Calculated properties

Compound; System; Method; Remark; Total electron-impact ionization cross section at 10 eV [Å²]; Total electron-impact ionization cross section at 12 eV [Å²]; Total electron-impact ionization cross section at 15 eV [Å²]; Total electron-impact ionization cross section at 20 eV [Å²]; Total electron-impact ionization cross section at 30 eV [Å²]; Total electron-impact ionization cross section at 50 eV [Å²]
gaseous TeHF; name: fluorohydridotellurium; binary-encounter-Bethe (BEB) theory on G0W0 levels//ωB97X-D3(BJ); not checked against measurements; 0.240; 0.700; 1.47; 2.88; 4.79; 6.18
gaseous RuOF; name: fluorooxoruthenium; binary-encounter-Bethe (BEB) theory on G0W0 levels//ωB97X-D3(BJ); "not checked against measurements; a ground state's spin is unsure"; 0.0830; 0.485; 1.21; 2.89; 5.24; 7.39